Computed values

r²SCAN gives ZnRu$_{2}$Ba$_{2}$Sb$_{4}$ [Cm, monoclinic] a formation energy of -0.62 eV/atom.

r²SCAN gives SrSb$_{2}$Te$_{4}$ [C2/m, monoclinic] a mass density of 5.32 g/cm^3, an energy relative to competing phases of 52 meV/atom and an E$_{coh}$ of 2.90 eV/atom.

r²SCAN gives Ga$_{2}$SiN$_{3}$ [C2/m, monoclinic] a net magnetic moment μ of 0.00 μB per atom.

r2SCAN+rVV10 gives In$_{3}$As$_{5}$F$_{12}$ [Cc, monoclinic] a shear modulus G of 22 GPa and a Young's modulus E of 58 GPa.